Calculated properties

At the r2SCAN+rVV10 level, I4/mmm WSi2(101) on P42/mnm MgF2(110), fit 3 shows a shortest nearest-neighbor distance across the interface of 1.91 Å and an interfacial dipole energy of 0.570 eV. At the r2SCAN+rVV10 level, bcc K(110)/hexagonal CdSe(11-20) shows a shortest nearest-neighbor distance across the interface of 3.11 Å and an interfacial dipole energy of -1.69 eV. At the r2SCAN+rVV10 level, β-Mo2N(001)/tetragonal MgF2(100) shows a shortest nearest-neighbor distance across the interface of 2.16 Å and an interfacial dipole energy of -0.444 eV. According to r2SCAN+rVV10, TaN(10-10) [P-6m2]/hexagonal CaAgP(10-10) has a shortest nearest-neighbor distance across the interface of 1.82 Å. At the r2SCAN+rVV10 level, cubic LuMg(100)/cubic CrN(100) shows a shortest nearest-neighbor distance across the interface of 2.18 Å and an interfacial dipole energy of -0.618 eV. At the r2SCAN+rVV10 level, Cmcm NiB(010) on Pbam Ca2SnO4(111) shows a shortest nearest-neighbor distance across the interface of 1.94 Å and an interfacial dipole energy of 1.85 eV. According to r2SCAN+rVV10, I4/mmm TiAl3(001) on F-43m CdS(110), fit 2 has a shortest nearest-neighbor distance across the interface of 2.33 Å and an interfacial dipole energy of -0.197 eV. At the r2SCAN+rVV10 level, orthorhombic SrNbO3(101)/δ-UO3(100), lattice match 3 shows a shortest nearest-neighbor distance across the interface of 2.41 Å and an interfacial dipole energy of -3.58 eV. According to r2SCAN+rVV10, Pm-3m ZrRu(110) on Cmcm Ta3N5(001) has a shortest nearest-neighbor distance across the interface of 2.09 Å and an interfacial dipole energy of 1.22 eV. At the r2SCAN+rVV10 level, rhombohedral Ni3Se2(10-11)/cubic GaAs(110) shows a shortest nearest-neighbor distance across the interface of 2.32 Å and an interfacial dipole energy of 0.307 eV. At the r2SCAN+rVV10 level, tetragonal CrO2(100)/cubic CaSe(100) shows a shortest nearest-neighbor distance across the interface of 2.28 Å and an interfacial dipole energy of 1.59 eV. At the r2SCAN+rVV10 level, fcc Au(100)/tetragonal Ca4As2O(001) shows a shortest nearest-neighbor distance across the interface of 2.69 Å and an interfacial dipole energy of 2.30 eV. According to r2SCAN+rVV10, monoclinic CuAl(001)/tetragonal Ba2PbO4(001) has a shortest nearest-neighbor distance across the interface of 1.73 Å and an interfacial dipole energy of 1.78 eV. According to r2SCAN+rVV10, face-centered cubic Ag(100)/cubic RbCl(100) has a shortest nearest-neighbor distance across the interface of 3.09 Å and an interfacial dipole energy of 1.22 eV. According to r2SCAN+rVV10, cubic C(110)/orthorhombic SrH2(100) has a shortest nearest-neighbor distance across the interface of 1.11 Å. According to r2SCAN+rVV10, P42/mnm RuO2(100) on I-42d ZnGeP2(110) has a shortest nearest-neighbor distance across the interface of 1.60 Å and an interfacial dipole energy of 1.01 eV. According to r2SCAN+rVV10, P63/mmc V2AlC(0001) on Pnnm PtO2(100) has a shortest nearest-neighbor distance across the interface of 1.87 Å and an interfacial dipole energy of -2.15 eV. According to r2SCAN+rVV10, tetragonal Ta2Ni(211)/cubic InSb(110) has a shortest nearest-neighbor distance across the interface of 2.51 Å and an interfacial dipole energy of 0.298 eV. According to r2SCAN+rVV10, tetragonal Pd4S(100)/tetragonal SnO(001) has a shortest nearest-neighbor distance across the interface of 2.63 Å and an interfacial dipole energy of 0.803 eV. At the r2SCAN+rVV10 level, cubic TiW(100) [bcc (100)]/SiO2(001) [P41212] shows a shortest nearest-neighbor distance across the interface of 1.87 Å. At the r2SCAN+rVV10 level, Fm-3m LaS(100) on P-3m1 Sc2C(0001) shows a shortest nearest-neighbor distance across the interface of 2.74 Å and a contact potential difference of -2.25 eV. At the r2SCAN+rVV10 level, B2 HoRh(100)/α-Bi2Ti4O11(100) shows a shortest nearest-neighbor distance across the interface of 2.17 Å and an interfacial dipole energy of -0.0623 eV. At the r2SCAN+rVV10 level, cubic YIr2(100)/tetragonal Ba4As2O(001) shows a shortest nearest-neighbor distance across the interface of 2.56 Å and an interfacial dipole energy of 2.69 eV. According to r2SCAN+rVV10, tetragonal YSi2(001)/orthorhombic AlInN2(100) [wurtzite (11-20)] has a shortest nearest-neighbor distance across the interface of 1.75 Å and an interfacial dipole energy of 0.943 eV.